First-principles data

[one-shot HSE06 on r2SCAN+rVV10 orbitals and geometries] vacuum-separated Hf0.5Zr0.5O2 (101) slab containing 5 cation planes and constructed from the nonpolar orthorhombic structure (space group Pbcn), indexed on a 4.9 × 5.7 × 5.2 Å cell, Hf and Zr in alternate planes, bare (remark: this method missed its lab check; it may have no barrier to the lower form; only metastable; the k-mesh can miss a band edge): ionisation potential from the bulk valence band maximum at the higher-vacuum-level face = 7.67 eV, ionisation energy from the bulk band edge (face with the lower vacuum level) = 7.29 eV
[r2SCAN+rVV10] Pca2_1 HfO2 (001) slab in vacuum (6 cation layers), polar axis c, with 2 H2O taken up on each face and 1 × (H⁺ taken off on the positive face and H⁺ added on the negative face) per 26 Å² cell (remark: not checked against measurements; sensitive to the arrangement of H; the k-mesh can miss a band edge): ionization energy at the positive polar face = 6.03 eV, ionisation energy at the polarisation's negative face = 5.27 eV, EA of the positively polarized surface = 1.40 eV, electron affinity E_vac − E_C on the side with negative bound polarization charge = 0.64 eV, calculated bandgap energy (counting any surface states) = 4.6 eV